r2SCAN meta-GGA run on KO (#12) finished: average distance from the K site to its 5 nearest neighbors = 2.659 Å
rVV10 run on Te₂V (#187), -1% biaxial strain in the (0001) plane (remark: without LO-TO splitting) finished: ω_max(Γ) = 277 cm-1